compound & space group & method & free-carrier plasma energy without interband screening [eV] & smallest principal Drude plasma energy ħω_p [eV] & position of the lowest plasmon resonance [eV] & quasi-static Q_LSPR (−ε1/ε2) at 633 nm & solar absorptance of an opaque sample [%] & T_lum (film thickness 10 nm) [%] \\
\hline
ordered ScMg0.5Zn1.5 & P4/mmm & r2SCAN meta-GGA & 4.36 & 4.28 & 13.24 & 0.27 & 39 & 25 \\